Q: What does r2SCAN+rVV10 give for the (10-10) facet of hexagonal NiWP2 (P63/mmc) (11.5-Å-thick slab)?
A: The calculated band-gap energy is 0.00 eV.

Q: What does HSE06 hybrid DFT give for monoclinic CaCdV2O7 (C2)?
A: The calculated band-gap energy is 4.61 eV.

Q: What does DFT (PBEsol) give for a (010) film of Au3In5Sn (about 14 Å thick ({110} on the underlying cubic axes))?
A: The calculated band-gap energy is 0.00 eV.

Q: What does HSE06 hybrid DFT give for ScPtPdIn (F-43m)?
A: The calculated band-gap energy is 0.00 eV.

Q: What does r2SCAN+rVV10+SOC give for rhombohedral MoPd3 (R-3m)?
A: The calculated band-gap energy is 0.00 eV.

Q: What does HSE06 hybrid DFT give for monoclinic BaPdO3 (C2/m)?
A: The calculated band-gap energy is 3.33 eV.

Task: estimate the HSE06 hybrid DFT result for tetragonal Nb6VPd (I4/mmm).
Answer: calculated band-gap energy 0.00 eV

Q: What does DFT-LDA give for CdAlCl4 (P-1)?
A: The calculated band-gap energy is 2.66 eV.

Q: What does HSE06 hybrid DFT give for monoclinic Ga6Al4P8SbAs (Pm)?
A: The calculated band-gap energy is 1.16 eV.

Task: estimate the HSE06 hybrid DFT result for the (001) facet of orthorhombic Sc2InN3 (Pmmn) (9.6-Å-thick slab).
Answer: calculated band-gap energy 0.59 eV

Task: estimate the HSE06 hybrid DFT result for B1 neodymium phosphide.
Answer: calculated band-gap energy 0.00 eV

Q: What does HSE12s give for a (11-20) film of Sc4PdZnGa2 (about 9 Å thick ({110} on the underlying cubic axes), with In for the outermost Ga)?
A: The calculated band-gap energy is 0.00 eV.